Simulation summary

Crystal  Space group  Functional  Result
MoAl4  Cm  DFT (r2SCAN)  Mo 4d orbital occupancy per atom 5.8; EF-referenced center of mass of the occupied Mo 4d partial DOS -1.92 eV; Al 3p orbital occupancy per atom 2.0; EF-referenced center of mass of the occupied Al 3p partial DOS -3.66 eV
F₂OPt  Pca2₁  r2SCAN+rVV10  Pt 5d orbital occupancy per atom 7.5; DOS-weighted average of E − E_VBM over occupied Pt 5d states -4.00 eV; O 2p orbital occupancy per atom 4.8; DOS-weighted average of E − E_VBM over occupied O 2p states -4.66 eV; F 2p orbital occupancy per atom 5.5; DOS-weighted average of E − E_VBM over occupied F 2p states -3.83 eV
Y2RuIn8  P4/mmm  DFT (r2SCAN)  Y 4d orbital occupancy per atom 2.4; EF-referenced center of mass of the occupied Y 4d partial DOS -2.24 eV; Ru 4d orbital occupancy per atom 7.6; EF-referenced center of mass of the occupied Ru 4d partial DOS -1.85 eV; In 5s orbital occupancy per atom 1.1; EF-referenced center of mass of the occupied In 5s partial DOS -5.71 eV
Co₂Cs₂PdSe₄  Fmmm  r2SCAN+rVV10  Se 4p orbital occupancy per atom 4.7; DOS-weighted average of E − E_VBM over occupied Se 4p states -3.34 eV
CrMnNbO₆  P4₂nm  r2SCAN+U  O 2p orbital occupancy per atom 4.9; DOS-weighted average of E − E_VBM over occupied O 2p states -3.38 eV
CePuAl4  F-43m  DFT (r2SCAN)  Ce 5d orbital occupancy per atom 2.5; EF-referenced center of mass of the occupied Ce 5d partial DOS -2.14 eV; Ce 4f orbital occupancy per atom 1.1; EF-referenced center of mass of the occupied Ce 4f partial DOS -0.49 eV; Pu 6d orbital occupancy per atom 2.5; EF-referenced center of mass of the occupied Pu 6d partial DOS -2.42 eV
Ag₃AlSn  P2₁/m  DFT (r2SCAN)  Ag 4d orbital occupancy per atom 9.8; EF-referenced center of mass of the occupied Ag 4d partial DOS -5.34 eV; Al 3p orbital occupancy per atom 2.3; EF-referenced center of mass of the occupied Al 3p partial DOS -3.99 eV; Sn 5s orbital occupancy per atom 1.6; EF-referenced center of mass of the occupied Sn 5s partial DOS -7.34 eV
Al₃Ba₂Ga₄Mg  P4̄m2  DFT (r2SCAN)  Ba 5p orbital occupancy per atom 5.9; EF-referenced center of mass of the occupied Ba 5p partial DOS -13.45 eV; Ga 4s orbital occupancy per atom 1.2; EF-referenced center of mass of the occupied Ga 4s partial DOS -6.22 eV; Ga 4p orbital occupancy per atom 2.6; EF-referenced center of mass of the occupied Ga 4p partial DOS -2.37 eV
ordered BaZn₂Ge₁.₅Si₀.₅  P4̄m2  DFT (r2SCAN)  Ge 4p orbital occupancy per atom 3.9; EF-referenced center of mass of the occupied Ge 4p partial DOS -2.48 eV; Si 3p orbital occupancy per atom 3.4; EF-referenced center of mass of the occupied Si 3p partial DOS -2.75 eV
Rb₂TaTe₃  P1̄  r2SCAN+rVV10  Rb 4p orbital occupancy per atom 6.0; DOS-weighted average of E − E_VBM over occupied Rb 4p states -11.49 eV; Ta 5d orbital occupancy per atom 3.9; DOS-weighted average of E − E_VBM over occupied Ta 5d states -2.17 eV; Te 5s orbital occupancy per atom 1.8; DOS-weighted average of E − E_VBM over occupied Te 5s states -10.63 eV
Mg14ZnCoO16  Pmmm  r2SCAN+U  Zn 3d orbital occupancy per atom 9.9; DOS-weighted average of E − E_VBM over occupied Zn 3d states -5.06 eV; Co 3d orbital occupancy per atom 7.2; DOS-weighted average of E − E_VBM over occupied Co 3d states -2.62 eV; O 2p orbital occupancy per atom 5.5; DOS-weighted average of E − E_VBM over occupied O 2p states -2.99 eV
CuSe₄Ti₂  Fd3̄m  DFT (r2SCAN)  Cu 3d orbital occupancy per atom 9.7; EF-referenced center of mass of the occupied Cu 3d partial DOS -2.56 eV; Ti 3d orbital occupancy per atom 2.7; EF-referenced center of mass of the occupied Ti 3d partial DOS -2.84 eV; Se 4p orbital occupancy per atom 4.7; EF-referenced center of mass of the occupied Se 4p partial DOS -3.70 eV
AuCsP₂S₇  C2/c  r2SCAN+rVV10  Cs 5p orbital occupancy per atom 6.0; DOS-weighted average of E − E_VBM over occupied Cs 5p states -7.11 eV; Au 5d orbital occupancy per atom 9.1; DOS-weighted average of E − E_VBM over occupied Au 5d states -4.16 eV; P 3p orbital occupancy per atom 2.8; S 3p orbital occupancy per atom 4.5
Ag₄Au₄Ba₃  Immm  DFT (r2SCAN)  Ba 5p orbital occupancy per atom 6.0; EF-referenced center of mass of the occupied Ba 5p partial DOS -13.96 eV; Ag 4d orbital occupancy per atom 9.9; EF-referenced center of mass of the occupied Ag 4d partial DOS -4.66 eV; Au 5d orbital occupancy per atom 9.8; EF-referenced center of mass of the occupied Au 5d partial DOS -4.38 eV
C₁₃H₁₄N₄O₃S  P1̄  r2SCAN+rVV10  C 2p orbital occupancy per atom 2.7; DOS-weighted average of E − E_VBM over occupied C 2p states -4.81 eV; H 1s orbital occupancy per atom 0.6; DOS-weighted average of E − E_VBM over occupied H 1s states -5.60 eV; O 2p orbital occupancy per atom 4.8; DOS-weighted average of E − E_VBM over occupied O 2p states -2.96 eV
Mn(C₄H₄N₂)₂(SeCN)₂  C2/m  r2SCAN+rVV10  H 1s orbital occupancy per atom 0.6; DOS-weighted average of E − E_VBM over occupied H 1s states -7.26 eV; Se 4p orbital occupancy per atom 4.3; DOS-weighted average of E − E_VBM over occupied Se 4p states -2.01 eV
BaLaPt2  R-3m  DFT (r2SCAN)  Ba 5p orbital occupancy per atom 6.0; EF-referenced center of mass of the occupied Ba 5p partial DOS -13.61 eV; La 5d orbital occupancy per atom 2.0; EF-referenced center of mass of the occupied La 5d partial DOS -3.03 eV; La 4f orbital occupancy per atom 0.2; EF-referenced center of mass of the occupied La 4f partial DOS -2.58 eV
C₁₀H₅ClO₃  P1̄  r2SCAN+rVV10  C 2p orbital occupancy per atom 2.6; DOS-weighted average of E − E_VBM over occupied C 2p states -5.31 eV; H 1s orbital occupancy per atom 0.7; DOS-weighted average of E − E_VBM over occupied H 1s states -5.99 eV; O 2p orbital occupancy per atom 4.3; DOS-weighted average of E − E_VBM over occupied O 2p states -3.94 eV
ordered Ni₃Sn₀.₅Ge₀.₅  P4/mmm  DFT (r2SCAN)  Ni 3d orbital occupancy per atom 8.9; EF-referenced center of mass of the occupied Ni 3d partial DOS -1.88 eV; Sn 5s orbital occupancy per atom 1.5; EF-referenced center of mass of the occupied Sn 5s partial DOS -8.60 eV; Sn 5p orbital occupancy per atom 2.9; EF-referenced center of mass of the occupied Sn 5p partial DOS -4.66 eV
Ge₂MoO₆  C2/c  r2SCAN+U  O 2p orbital occupancy per atom 5.0; DOS-weighted average of E − E_VBM over occupied O 2p states -3.89 eV
CoFeO₄Rh  P4₁22  r2SCAN+U  Co 3d orbital occupancy per atom 7.2; DOS-weighted average of E − E_VBM over occupied Co 3d states -3.49 eV; Fe 3d orbital occupancy per atom 5.7; DOS-weighted average of E − E_VBM over occupied Fe 3d states -6.75 eV; Rh 4d orbital occupancy per atom 7.3; DOS-weighted average of E − E_VBM over occupied Rh 4d states -2.41 eV
Ag7Au2  P-62m  DFT (r2SCAN)  Ag 4d orbital occupancy per atom 9.9; EF-referenced center of mass of the occupied Ag 4d partial DOS -4.66 eV; Au 5d orbital occupancy per atom 9.8; EF-referenced center of mass of the occupied Au 5d partial DOS -4.33 eV
Ca₄Ga₃Ge  Pmm2  DFT (r2SCAN)  Ga 4s orbital occupancy per atom 1.4; EF-referenced center of mass of the occupied Ga 4s partial DOS -5.94 eV; Ga 4p orbital occupancy per atom 2.9; EF-referenced center of mass of the occupied Ga 4p partial DOS -1.68 eV; Ge 4s orbital occupancy per atom 1.5; EF-referenced center of mass of the occupied Ge 4s partial DOS -8.16 eV
In₃Rh₃Zn  R3̄m  DFT (r2SCAN)  Rh 4d orbital occupancy per atom 8.6; EF-referenced center of mass of the occupied Rh 4d partial DOS -2.53 eV; Zn 3d orbital occupancy per atom 10; EF-referenced center of mass of the occupied Zn 3d partial DOS -7.29 eV; In 5s orbital occupancy per atom 1.0; EF-referenced center of mass of the occupied In 5s partial DOS -6.64 eV